PBEsol run on MgCd₅Y₃Ag₃ in No. 44 finished: average volume per atom = 20.9 Å³/atom
r2SCAN+SOC run on ScHfAg₄ in No. 123 finished: density of states within about 0.2 eV of the Fermi energy = 0.434 states/eV per atom
PBEsol run on Hf₂Co₂Zn, (010) slab, about 10 Å thick (on the ordered crystal's own axes), with Cu for the outermost Co finished: density of states within about 0.2 eV of the Fermi energy = 0.909 states/eV per atom
HSE06 run on FeIr2Ni8 in C2/m, (001) surface, 10.9 Å film (remark: doubtful: the run may have ended in a false, metastable or unconverged electronic or spin state) finished: workfunction = 4.27 eV
r2SCAN+D3(BJ) run on (001)-oriented CaLaSi₂ surface in No. 63, 16.4 Å film finished: surface energy σ = 1.20 J m-2
SevenNet-l3i5 (machine-learned potential) run on In3Au6Bi2Sb in Cm finished: B_0 = 67 GPa
PBEsol run on Cd₄Zn₄S₅Te₃ in No. 156, neutral missing zinc atom (next to 3 S and 1 Te), 48-atom cell, from the pure elements finished: ΔE_f = 2.60 eV
optB86b-vdW run on La₂MnIr₃ in No. 166, neutral missing iridium atom, 24-atom cell finished: density of states within about 0.4 eV of the Fermi energy = 0.746 states/eV per atom, spin polarization near E_F = -11.39 %, total spin magnetic moment of the cell = 11.68 μB, maximum site-projected spin moment = 2.990 μB
LDA run on La3Co2Sn7 in P2/m finished: density of states within about 0.4 eV of the Fermi energy = 0.638 states/eV per atom
PET-OMat-S+D3(BJ) (machine-learned potential) run on FeCuO3 in R-3, (0001) surface, 18.2 Å film (remark: not the ground state) finished: surface energy σ = 1.06 J m-2
RPA@PBEsol run on TiMn3Co4 in Im-3m (remark: doubtful: it includes the strain energy of another functional's geometry) finished: energy relative to the composition-weighted average of TiCo and MnCo in their Pm3̄m forms = -80.17 meV/atom
AM05 run on Ca3Bi3As2PSeS2 in P1 (remark: doubtful: it includes the strain energy of another functional's geometry) finished: energy relative to the composition-weighted average of Ca₃Bi₃As₂PS₃ and Ca₃Bi₃As₂PSe₃ in their Cm forms = 2.604 meV/atom
r2SCAN+rVV10 run on MnAu₁₂Ag₃ in No. 123, neutral missing silver atom (site 1 of 2), 32-atom cell, from the pure elements (remark: doubtful: it includes the strain energy of another functional's geometry) finished: ΔE_f = 0.90 eV
PET-MAD-S 1.6 (machine-learned potential) run on Ta₃Mo₂ in No. 139 finished: B_0 = 175 GPa
r2SCAN run on Cr2CoB2 in P4/mbm, (101) surface, 6.5 Å film finished: surface energy σ = 3.36 J m-2
r2SCAN+SOC run on Sr3In4Ga2 in C2/m, (010) surface, 9.7 Å film finished: workfunction = 3.62 eV
rVV10 run on NiCuAl₂ in No. 225 finished: density of states within about 0.4 eV of the Fermi energy = 0.238 states/eV per atom
r2SCAN run on (001)-oriented TlFeBr₃ surface in No. 62, 7.5 Å film finished: CBM depth below vacuum = 3.80 eV
HSE06 run on Ba₂Zn₃In₂ in No. 12, neutral missing barium atom, 28-atom cell finished: density of states within about 0.4 eV of the Fermi energy = 0.561 states/eV per atom
PET-OMat-S+D3(BJ) (machine-learned potential) run on cubic double perovskite Sr₂AlNbO₆, substitutional gallium on the aluminum site, 1 in 4 finished: substitution energy = 3.24 eV
mBEEF run on Mg₂Pd₃Sn₂ in No. 160, neutral magnesium-on-palladium antisite (site 1 of 3), 28-atom cell, from the pure elements (remark: doubtful: it includes the strain energy of another functional's geometry) finished: ΔE_f = 2.11 eV
PBEsol run on Cs₃GaAs₂ in No. 15 finished: m_e* = 0.25 m₀
r2SCAN run on MgV₄AlC₂ in No. 187, neutral missing carbon atom, 32-atom cell finished: density of states within about 0.4 eV of the Fermi energy = 0.713 states/eV per atom
HSE06 run on (112̄0)-oriented InGa₄As₂Sb₃ surface in No. 160, 4.3 Å film finished: CBM depth below vacuum = 3.61 eV
r2SCAN+SOC run on InGa₂B₂P₅ in No. 160, substitutional tellurium on the phosphorus site (site 5 of 5), 1 in 15 (remark: doubtful: it includes the strain energy of another functional's geometry) finished: substitution energy = 2.18 eV
LDA run on Mo₃ReS₇Te in No. 6 finished: density of states within about 0.4 eV of the Fermi energy = 0.307 states/eV per atom, maximum site-projected spin moment = 0.001 μB
r2SCAN run on (100)-oriented NpPd₂Ge₂ surface in No. 139, 4.1 Å film finished: magnetization M = 0.84 μ_B/atom
HSE06 run on (001)-oriented TiGa₂ surface in No. 141, 12.1 Å film (remark: doubtful: it includes the strain energy of another functional's geometry) finished: surface energy σ = 1.39 J m-2
r2SCAN+D3(BJ) run on ZrTaSe₄ in No. 164, substitutional bismuth on the selenium site (next to 3 Ta), 1 in 16 (remark: doubtful) finished: substitution energy = 1.98 eV
r2SCAN+D3(BJ) run on (110)-oriented TiVO₄ surface in No. 20, 13.8 Å film finished: maximum site-projected spin moment = 1.265 μB
r2SCAN run on Y₈CoAg₂ in No. 12 finished: lattice constant a = 17.45 Å, length of lattice vector b = 5.246 Å, lattice constant c = 6.779 Å, density ρ = 5.546 g/cm³, average nearest-neighbor distance = 2.860 Å, angle between the a and c axes of the conventional cell = 107.9 degrees
PBEsol run on (101̄0)-oriented UCuGa surface in No. 194, 7.9 Å film finished: magnetization M = 0.76 μ_B/atom